At the HSE06 hybrid DFT level, the tantalum vanadium oxide TaV3O10 (P1, no. 1) shows a formation energy of -2.4 eV/atom.

According to MACE-MPA-0 (machine-learned potential), the ruthenium platinum gallium germanide RuPtGaGe (F-43m, no. 216) has a lowest optical phonon at the zone centre (negative if imaginary) of 91.54 cm⁻¹.

According to PET-MAD-S 1.6 (machine-learned potential), the zirconium rhodium gallium germanide Zr3RhGa3Ge2 (P-62m, no. 189) (remark: without LO-TO splitting) has a highest zone-center phonon frequency of 257 cm-1.

According to HSE06 hybrid DFT, the yttrium lutetium oxide Y3LuO6 (P3m1, no. 156) has a density of 6.720 g/cm³, a mean distance to the nearest neighbour of 2.252 Å, a lattice constant a of 3.628 Å, a lattice constant c of 11.65 Å and a mean distance from the Y site to its first shell of neighbours of 2.328 Å.

According to DFT (PBEsol), the barium magnesium bismuth oxide Ba2Mg2Bi2O (P6_3/mmc, no. 194) has a volume of 29 Å³/atom.

At the PET-MAD-S 1.6 (machine-learned potential) level, SrCa2PbTeSe3 (Pm, no. 6) shows a bulk modulus of 46 GPa.

At the PET-OMAD-S (machine-learned potential) level, the vanadium palladium silicide VPdSi2 (P4/mmm, no. 123) (remark: without LO-TO splitting) shows a highest zone-center phonon frequency of 343 cm-1.

At the PET-OMat-S (machine-learned potential) level, Sc2SbS (R-3m) shows a lowest optical phonon at the zone centre (negative if imaginary) of 158.6 cm⁻¹.

According to HSE06 hybrid DFT, intermetallic Ba6Na2CdIn3 (Immm, no. 71) (remark: doubtful: it includes the strain energy of another functional's geometry) has an energy of mixing from Ba2CdIn and Ba2NaIn in the Fm-3m structure of -4.863 meV/atom.

According to r2SCAN meta-GGA, SrPtMg2Si (I4mm) has a resistivity from phonons at 300 K (in the basal plane) of 26.90 μΩ cm, a resistivity from phonons at 300 K (along c) of 6.565 μΩ cm, an electron-phonon coupling constant λ of 0.259 and an electrons' mean free path at 300 K of 14.90 nm.

At the r2SCAN meta-GGA level, intermetallic TiRu5Al4 (P4/mmm, no. 123) shows a density of states within about 0.2 eV of the Fermi level of 0.714 states/eV per atom.

At the MN15-L level, Cd4SSe2Te (R3m, no. 160) shows a calculated band gap of 0.4 eV.